{"formula": "second intermediate in the aqueous cleavage of the Ga-O bond of Ga(OH)2(H2O)-OSi(OH)3 (a cluster model of a silicate of Ga) by H3PO4", "case": "3 further explicit waters, etchant at 1 mol/L, a path on which the metal first binds the new group; at this point: with the bond whole and a new group other than water on the metal", "xc": "ωB97M-V/SMD//B3LYP-D4", "Ga-O Wiberg bond order (bond to the leaving group)": 0.57, "intrinsic atomic orbital charge on the central Ga [e]": 1.30, "intrinsic atomic orbital charge on the leaving O [e]": -1.03}
{"formula": "first transition state in the aqueous cleavage of the Ga-O bond of Ga(OH)2(H2O)-OSn(OH)3 (a cluster model of an oxide of In, Ga, Zn or Sn, such as IGZO or ITO) by HF with H3O⁺", "case": "3 further explicit waters, etchant at 1 mol/L, its parts already together, a path on which the metal first binds the new group; at this point: Ga-F forms and 2 H transfers", "xc": "ωB97M-V/SMD//B3LYP-D4", "Ga-O Wiberg bond order (bond to the leaving group)": 0.43, "intrinsic atomic orbital charge on the central Ga [e]": 1.33, "intrinsic atomic orbital charge on the leaving O [e]": -0.83, "Ga-F Wiberg bond order (forming bond)": 0.15}